Compound & Symmetry & System & Method & Remark & Result \\
\hline
CdZnCa$_2$P$_2$ & Cm & superlattice with a 1 + 1 repeat & SCAN & - & formation energy -0.85 eV per atom \\
PdPtZn₂O₄ & R3̄m & superlattice with a 1 + 1 repeat & PBEsol+DMFT & - & largest lasting moment of a d shell in the paramagnet 0.065 μB; largest instantaneous moment of a d shell 0.827 μB; mass enhancement of the quasiparticles 1.034 \\
Co$_4$Pt & I4/m & - & MACE-MPA-0 (machine-learned potential) & - & volume 12.0 Å³ per atom \\
CdTlAu$_2$Sc$_4$ & P4/mmm & superlattice with a 2 + 2 repeat & DFT-HSE06 & - & volume 21.1 Å³ per atom \\
SnSiO4 & Cmmm & - & DFT-r2SCAN & - & formation energy -2.27 eV per atom \\
Ba$_4$SbBiO & I4mm & - & DFT-r2SCAN & - & formation energy -1.76 eV per atom \\
TiCo₂AsP & P3m1 & superlattice with a 1 + 1 repeat & WC & - & calculated band gap 0.00 eV \\
Zr$_2$Hf$_2$C$_3$S & Cmmm & superlattice with a 1 + 1 repeat & SevenNet-0 (machine-learned potential) & - & volume 13.9 Å³ per atom \\
ordered GeSe$_{0.5}$Te$_{0.5}$ & Pm & - & LAK & doubtful: it includes the strain energy of another functional's geometry & formation energy 0.01 eV per atom \\
ordered Ta$_{0.5}$Nb$_{0.5}$B$_2$ & P6/mmm & superlattice with a 1 + 1 repeat & RPA@r²SCAN & - & formation energy -0.70 eV per atom \\
Sr2CdSi & Amm2 & - & PET-OMAD-S (machine-learned potential) & - & elastic Debye temperature 225.3 K \\
CdZnRu$_4$Y$_6$ & P4/mmm & superlattice with a 2 + 2 repeat & DFT-PBEsol & doubtful: differences from other cells or methods may come from unequal k-meshes, smearings or other settings & density of states within about 0.4 eV of the Fermi level 0.626 states/eV per atom \\
Ta₂Zr₂In₂AlGa & P4mm & superlattice with a 3 + 3 repeat & DFT-r2SCAN & - & density 9.519 g/cm³; mean distance to the nearest neighbour 2.891 Å; lattice constant a 2.991 Å; lattice constant c 50.92 Å; mean distance from Al to its 12 nearest neighbours 2.926 Å; mean distance from Ga to its 12 nearest neighbours 2.898 Å \\
Hf$_4$C$_2$TeSe & R3m & superlattice with a 2 + 2 repeat & DFT-PBEsol & - & formation energy -1.07 eV per atom \\
Fe$_2$Ta$_3$ & I4/mmm & - & EAM (force field) & - & shear modulus (Hill average) 35.14 GPa; Young's modulus (Hill average) 97.10 GPa; elastic constant C11 141.3 GPa; elastic constant C12 131.3 GPa; elastic constant C13 122.1 GPa; elastic constant C33 218.2 GPa \\
LaFI2 & - & sheet, two layers, parallel, I over La & rev-vdW-DF2 & - & electron affinity 3.99 eV \\